{"compound": "trigonal CsLiSnCl6(11-20) slab", "space_group": "P312, #149", "system": "film 13.0 angstroms in thickness", "method": "r²SCAN", "ionisation energy [eV]": 6.65}
{"compound": "La5P4As", "system": "(001) film, about 11 Å thick ({110} on the underlying cubic axes)", "method": "vdW-DF-cx+U", "electronic density of states near the Fermi level (within about 0.2 eV) [states/eV per atom]": 0.353}